formula; symmetry; system; theory; remark; interaction energy of the pair (negative for attraction) [eV]
Mg8O2AsS5; Cc; middle pair; AM05; doubtful: it includes the strain energy of another functional's geometry; -0.126
PdHf7N8; Cm, #8; far configuration; HSE12s; doubtful: it includes the strain energy of another functional's geometry; -0.546
Co6Al5CdSi3; P31m; middle pair; r²SCAN; doubtful; -0.213
Ru4BeSn7; Imma; far pair; HSE06; doubtful: it includes the strain energy of another functional's geometry; -0.175
Zn6Cd3Se3AsTe5; Cm, #8; far configuration; PBEsol; doubtful: the reference from which the result counts may be unsound; 0.020
V7ScTa4; Cmm2, #35; short dopant–dopant distance; r²SCAN; -; -0.342
Al3Ga6As5TeSb3; P3, #143; far configuration; LDA; doubtful: it includes the strain energy of another functional's geometry; -0.022
Sn2Ge2BSi7; P1, #1; short dopant–dopant distance; r²SCAN; doubtful: the reference from which the result counts may be unsound; 0.856
Ga2Y8InMg5; I4mm, #107; far configuration; HSE06; doubtful: it includes the strain energy of another functional's geometry; 0.137
In3Ga2AlGeSb5; C2; close pair; PET-MAD-S 1.6 (machine-learned potential); -; 0.230
W5MoTa12; P-1, #2; short dopant–dopant distance; HSE06; doubtful: it includes the strain energy of another functional's geometry; 0.003
Nb8MoRh7; Fmmm; close pair; PBEsol; doubtful; -0.182
Ca6Ag5PdAl9; Cm; close pair; PET-OMat-S (machine-learned potential); -; 0.004
AgPd8ZnZr2; Cm, #8; short dopant–dopant distance; PBEsol; doubtful: the result may have an error that comes from the set-up or the analysis; -0.160
Pt8ZrSn7; Pmm2; middle pair; HSE06; doubtful: it includes the strain energy of another functional's geometry; 0.007
HgCd5SbSe5; R3, #146; far configuration; r²SCAN+D3(BJ)-ATM; -; -0.031
Sn2Ga19P15Sb6; Cm, #8; pair in the middle configuration; PBE0; doubtful: it includes the strain energy of another functional's geometry; -0.328
Zn2Tl12Ba7S14; P1, #1; short dopant–dopant distance; HISS; doubtful: it includes the strain energy of another functional's geometry; -0.735
Mo10Zr10B2C13; P1, #1; far configuration; LDA; doubtful: it includes the strain energy of another functional's geometry; 0.320
AlZn7S5Te3; P1; close pair; PET-OMat-S (machine-learned potential); -; 0.487
ordered In7.5Ga4.5Te6Se5As; Cm, #8; short dopant–dopant distance; r²SCAN+D3(BJ); doubtful: the reference from which the result counts may be unsound; -0.145
ScTi7In2C4P2; Cm; close pair; CHGNet 0.3.0 (machine-learned potential); -; 0.176
GaZn7Ag4Mg4; Immm, #71; pair in the middle configuration; r²SCAN+SOC; doubtful: it includes the strain energy of another functional's geometry; 0.012
TaSr7O8; I4/mmm, #139; far configuration; MACE-MPA-0 (machine-learned potential); -; 0.626